Computed values

zinc monoxide, Zn-site Cu next to Zn-site Li, charge -1, spin 1/2, about Cs symmetry, nucleus: Zn with 4 O at 1.94 to 1.99 Å, 3.13 Å from the atom with the most spin, mean of 2 alike by DD-PBE0 on HSE06 geometries (remark: the isotropic part lacks core polarization) => ⁶⁷Zn isotropic hyperfine interaction A_iso -2.90 MHz, ⁶⁷Zn anisotropic hyperfine constant b (A∥ = a + 2b) -0.35 MHz